When NaLi3TiS4 (P-43m) is calculated with GGA-PBEsol, the lowest optical phonon at the zone centre (negative if imaginary) is 100.2 cm⁻¹, the mean electronic relative permittivity is 3.647, the mean lattice thermal conductivity at 300 K is 3.172 W/(m K), the mean lattice thermal conductivity at 300 K with a single isotope of each element is 3.180 W/(m K), the long-wavelength refractive index (mean over directions) is 1.910 and the birefringence (extraordinary less ordinary index) is 0.000.
When Nb5Mo (Cmmm) (-1.2% uniaxial strain along [010]) is calculated with MACE-MPA-0 (machine-learned potential), the lowest optical phonon at the zone centre (negative if imaginary) is 120.8 cm⁻¹.